Computed values

wurtzite AlN co-doped with Ca (8.33% of cation sites) and Ti (8.33% of cation sites), (0001)-oriented film at -2% epitaxial strain, biaxial, one Al40Ca4Ti4N48 special quasirandom structure, uniform switching through the hexagonal layered (h-BN-type) phase by r²SCAN+rVV10 → volume per cation site (TS) 19.31 Å3, c/a ratio at the saddle point 1.474, theoretical Eg (at the transition state) 1.4 eV
antipolar orthorhombic (Pbca) HfO2 doped with 6.25 cat.% In, charge-compensated by oxygen vacancies on 1.56% of the O sites, Hf30In2O63 SQS supercell, one configuration, matched to the polar phase's (001) plane at -2% biaxial strain, own lowest-energy orientation by r²SCAN+rVV10 → crystal volume per cation-sublattice site 33.06 Å3, in-plane film stress, averaged over the two in-plane directions (tensile > 0) 0.2 GPa